First-principles data

* triclinic Cs2PuBr3Cl3 [P1, no. 1]: TM (remark: doubtful: it includes the strain energy of another functional's geometry) formation energy referenced to the P-3m1 phases of Cs2PuCl6 and Cs2PuBr6 4.616 meV per atom